RhPt2 in Immm by DFT (r2SCAN) => Rh 4d orbital occupancy per atom 8.1, occupied Rh 4d band center relative to the Fermi level -2.81 eV, Pt 5d orbital occupancy per atom 8.9, occupied Pt 5d band center relative to the Fermi level -3.57 eV
tin in I4₁/amd, #141 by DFT (r2SCAN) => Sn 5s orbital occupancy per atom 1.6, occupied Sn 5s band center relative to the Fermi level -6.88 eV, Sn 5p orbital occupancy per atom 2.4, occupied Sn 5p band center relative to the Fermi level -3.23 eV